Calculated properties

We ran r²SCAN+rVV10 on tricarbonyl(trimethylenemethane)ruthenium adsorbed on a full inhibitor layer of aniline (bound by aniline → C6H6N* + ½ H2; 2.6 per nm²), less one molecule per cell, on clean Mo(110) surface (1.54 nm² cell) (remark: the adsorbed molecule has taken so much charge that it has all but reacted) and found that its shortest distance from the molecule's C to the surface's Mo is 2.13 Å, its height of the precursor's Ru above the undisturbed layer's top heavy atom is 0.1 Å and its net Bader charge of the adsorbed molecule is -3.12 e.